Relaxed structures from a DFT study of cyclo[C(C)CHCHCHCH] adsorbed on Rh(100)

They can include metastable forms and reference structures, such as a clean host or a free molecule. Learned potentials proposed many of the starting structures, and made any amorphous part.

A slab (C6H4Rh80), relaxed in rev-vdW-DF2 with the first 48 atoms held:
90
Lattice="10.7803 0 0 0 10.7803 0 0 0 22.5" pbc="T T F"
Rh 0 0 6
Rh 2.695 0 6
Rh 5.39 0 6
Rh 8.085 0 6
Rh 0 2.695 6
Rh 2.695 2.695 6
Rh 5.39 2.695 6
Rh 8.085 2.695 6
Rh 0 5.39 6
Rh 2.695 5.39 6
Rh 5.39 5.39 6
Rh 8.085 5.39 6
Rh 0 8.085 6
Rh 2.695 8.085 6
Rh 5.39 8.085 6
Rh 8.085 8.085 6
Rh 1.347 1.347 7.906
Rh 4.043 1.347 7.906
Rh 6.738 1.347 7.906
Rh 9.433 1.347 7.906
Rh 1.347 4.043 7.906
Rh 4.043 4.043 7.906
Rh 6.738 4.043 7.906
Rh 9.433 4.043 7.906
Rh 1.347 6.738 7.906
Rh 4.043 6.738 7.906
Rh 6.738 6.738 7.906
Rh 9.433 6.738 7.906
Rh 1.347 9.433 7.906
Rh 4.043 9.433 7.906
Rh 6.738 9.433 7.906
Rh 9.433 9.433 7.906
Rh 0 0 9.811
Rh 2.695 0 9.811
Rh 5.39 0 9.811
Rh 8.085 0 9.811
Rh 0 2.695 9.811
Rh 2.695 2.695 9.811
Rh 5.39 2.695 9.811
Rh 8.085 2.695 9.811
Rh 0 5.39 9.811
Rh 2.695 5.39 9.811
Rh 5.39 5.39 9.811
Rh 8.085 5.39 9.811
Rh 0 8.085 9.811
Rh 2.695 8.085 9.811
Rh 5.39 8.085 9.811
Rh 8.085 8.085 9.811
Rh 1.339 1.353 11.749
Rh 4.043 1.351 11.727
Rh 6.746 1.353 11.749
Rh 1.344 4.041 11.734
Rh 4.043 4.045 11.731
Rh 6.741 4.041 11.734
Rh 9.433 4.042 11.746
Rh 1.357 6.721 11.721
Rh 4.043 6.73 11.731
Rh 6.729 6.721 11.721
Rh 9.433 6.735 11.71
Rh 1.349 9.443 11.725
Rh 4.043 9.438 11.724
Rh 6.736 9.443 11.725
Rh 9.433 9.463 11.711
Rh 9.433 1.35 11.769
Rh 2.714 8.087 13.531
Rh 5.371 8.087 13.531
Rh 2.707 0.007 13.554
Rh 5.378 0.007 13.554
Rh 0.011 2.717 13.567
Rh 2.697 2.699 13.556
Rh 5.388 2.699 13.556
Rh 8.074 2.717 13.567
Rh 2.692 5.385 13.558
Rh 5.393 5.385 13.558
Rh 0.05 8.104 13.554
Rh 8.036 8.103 13.555
Rh 8.093 10.759 13.649
Rh 10.773 10.759 13.649
Rh 8.094 5.414 13.68
Rh 10.77 5.415 13.681
C 9.431 6.559 14.665
C 9.433 7.797 15.42
C 8.242 8.662 15.582
C 10.628 8.657 15.582
C 8.699 10.055 15.645
C 10.176 10.052 15.646
H 0.768 8.308 16.058
H 7.32 8.317 16.057
H 8.157 0.021 16.237
H 10.722 0.015 16.238

A slab (C6H4Rh80), relaxed in rev-vdW-DF2 with the first 48 atoms held:
90
Lattice="10.7803 0 0 0 10.7803 0 0 0 22.5" pbc="T T F"
Rh 0 0 6
Rh 2.695 0 6
Rh 5.39 0 6
Rh 8.085 0 6
Rh 0 2.695 6
Rh 2.695 2.695 6
Rh 5.39 2.695 6
Rh 8.085 2.695 6
Rh 0 5.39 6
Rh 2.695 5.39 6
Rh 5.39 5.39 6
Rh 8.085 5.39 6
Rh 0 8.085 6
Rh 2.695 8.085 6
Rh 5.39 8.085 6
Rh 8.085 8.085 6
Rh 1.347 1.347 7.906
Rh 4.043 1.347 7.906
Rh 6.738 1.347 7.906
Rh 9.433 1.347 7.906
Rh 1.347 4.043 7.906
Rh 4.043 4.043 7.906
Rh 6.738 4.043 7.906
Rh 9.433 4.043 7.906
Rh 1.347 6.738 7.906
Rh 4.043 6.738 7.906
Rh 6.738 6.738 7.906
Rh 9.433 6.738 7.906
Rh 1.347 9.433 7.906
Rh 4.043 9.433 7.906
Rh 6.738 9.433 7.906
Rh 9.433 9.433 7.906
Rh 0 0 9.811
Rh 2.695 0 9.811
Rh 5.39 0 9.811
Rh 8.085 0 9.811
Rh 0 2.695 9.811
Rh 2.695 2.695 9.811
Rh 5.39 2.695 9.811
Rh 8.085 2.695 9.811
Rh 0 5.39 9.811
Rh 2.695 5.39 9.811
Rh 5.39 5.39 9.811
Rh 8.085 5.39 9.811
Rh 0 8.085 9.811
Rh 2.695 8.085 9.811
Rh 5.39 8.085 9.811
Rh 8.085 8.085 9.811
Rh 1.349 1.33 11.747
Rh 6.695 1.39 11.693
Rh 9.452 1.374 11.692
Rh 1.339 4.036 11.735
Rh 4.051 4.034 11.739
Rh 1.341 6.745 11.749
Rh 4.049 6.746 11.735
Rh 6.755 6.736 11.747
Rh 9.436 6.722 11.746
Rh 1.363 9.43 11.746
Rh 6.711 9.414 11.692
Rh 9.469 9.397 11.669
Rh 4.044 1.339 11.761
Rh 6.746 4.041 11.761
Rh 9.416 4.03 11.765
Rh 4.055 9.449 11.765
Rh 8.068 0.018 13.357
Rh 2.675 0 13.577
Rh 0.013 2.674 13.558
Rh 2.68 2.693 13.557
Rh 5.366 2.719 13.588
Rh 0.006 5.37 13.565
Rh 2.7 5.385 13.555
Rh 5.393 5.406 13.557
Rh 8.085 5.41 13.577
Rh 0.022 8.063 13.608
Rh 2.715 8.079 13.565
Rh 5.411 8.072 13.558
Rh 5.446 0.002 13.718
Rh 8.084 2.639 13.718
Rh 8.166 8.137 13.658
Rh 10.728 10.699 13.658
C 9.158 9.707 14.683
C 8.22 10.646 15.385
C 8.434 1.331 15.57
C 6.753 10.433 15.57
C 6.107 0.931 15.696
C 7.156 1.979 15.696
H 9.38 1.739 15.931
H 6.346 9.487 15.932
H 5.174 1.079 16.241
H 7.009 2.912 16.242
